Computed values

interstitial C defect in the near-interface region of a SiO2/4H-SiC(11-20) stack, 4.7 Å into the amorphous SiO2 from interface 1, bonded to 2 O + 1 Si at charge +2, bonded to 1 O + 2 Si at charge -2 by hybrid DFT (HSE06) (remark: one site in one model; one charge is only metastable; not converged with the cell's size; this method missed its lab check) => vertical -2-to--1 level measured from the valence band maximum of 4H-SiC 2.20 eV, ionic relaxation energy in charge state -1 after a vertical transition from charge state -2 1.39 eV, ΔQ (-1/-2) 2.8 amu^½ Å